{"formula": "Dy2Pd3Si4Zn", "sg": "P-4m2, #115", "xc": "DFT-r2SCAN", "E_form [eV/atom]": -0.80}
{"formula": "RuCoPbO6", "sg": "P312", "xc": "r2SCAN-L", "electronic DOS in a window of about ±0.4 eV centered on the Fermi energy [states/eV per atom]": 0.463, "spin polarisation of the electronic states near the Fermi level [%]": 37.92, "largest single-site spin moment (m_max) [Bohr magnetons]": 0.932}
{"formula": "AuN2Nb", "sg": "R-3m, #166", "xc": "RPA@r2SCAN", "E_form [eV/atom]": -0.28}
{"formula": "KTi2PbO6", "sg": "C2/c", "xc": "TASK", "electronic DOS in a window of about ±0.4 eV centered on the Fermi energy [states/eV per atom]": 0.195}
{"formula": "silicon dioxide (SiO2)", "sg": "P6322, #182", "case": "ε_[11-20] = -0.8%, uniaxial", "xc": "HSE06+BSE", "EB of the lowest-lying direct exciton [eV]": 1.389, "reflectance R at λ = 589 nm [%]": 4.362, "optical constant n at 589 nm": 1.528, "expt.": "unstrained SiO2 (amorphous, fused quartz): refractive index = 1.47 (approximate); unstrained SiO2 (α-quartz, P3121): exciton binding energy = 0.6 eV (single crystal, approximate, absorption edge minus first exciton peak)"}
{"formula": "AuO6SbSr2", "sg": "C2/m, #12", "xc": "DFT-HSE06", "calculated band gap [eV]": 3.57}
{"formula": "potassium trichloride (KCl3)", "sg": "R-3m, #166", "xc": "PBEsol+D3(BJ)", "cell volume per atom [Å³ per atom]": 36.2}
{"formula": "Mg4SrY3", "sg": "P4/mmm, #123", "xc": "PET-OMat-S (machine-learned potential)", "shear modulus (VRH average) [GPa]": 17.64, "polycrystalline Young's modulus (Hill) [GPa]": 45.23, "stiffness matrix element C11 [GPa]": 70.89, "stiffness matrix element C12 [GPa]": 3.44, "stiffness matrix element C13 [GPa]": 29.18, "stiffness matrix element C33 [GPa]": 45.30}
{"formula": "CuNi2", "sg": "P-3m1, #164", "case": "biaxial ε∥ = -0.75%, (0001) plane", "xc": "DFT-PBEsol", "net magnetization [μ_B/atom]": 0.29}
{"formula": "AgO2Sr", "sg": "P4/mmm, #123", "xc": "DFT-PBEsol", "stiffness matrix element C13 [GPa]": 29.75, "stiffness matrix element C33 [GPa]": 138.8, "stiffness matrix element C44 [GPa]": 28.25, "ν_VRH": 0.285, "polycrystalline longitudinal sound velocity [km/s]": 5.227, "vt (polycrystal) [km/s]": 2.864}
{"formula": "Au6BBi2", "sg": "Fm-3m, #225", "xc": "PET-OMat-S (machine-learned potential)", "cell volume per atom [Å³ per atom]": 19.4}
{"formula": "Mg2Pb3Se2Te3", "sg": "Immm, #71", "xc": "DFT-r2SCAN", "E_form [eV/atom]": -0.77}
{"formula": "In3Rh2Ru", "sg": "I4/mmm, #139", "case": "I4/mmm atomic arrangement with 56% mixed pairs", "xc": "DFT-r2SCAN", "cell volume per atom [Å³ per atom]": 16.5}
{"formula": "ordered Ge0.75Si0.25C", "sg": "P-6m2, #187", "case": "ε_[11-20] = -2%, uniaxial", "xc": "evGW@r2SCAN", "calculated band gap [eV]": 2.31}
{"formula": "beryllia (BeO)", "sg": "F-43m, #216", "xc": "DFT-PBEsol", "mean electronic dielectric constant ε∞": 3.134, "direction-averaged n(0)": 1.770, "extraordinary minus ordinary refractive index": 0.000, "expt.": "BeO (P63mc): electronic permittivity = 2.95 (square of refractive index); BeO (bromellite, P63mc): size of the birefringence = 0.015 (at 589 nm); BeO (hexagonal, P63mc): refractive index = 1.719 (293 K)"}
{"formula": "Cr3Ti2W", "sg": "P4/mmm, #123", "xc": "PBEsol+SOC", "net magnetization [μ_B/atom]": 0.24}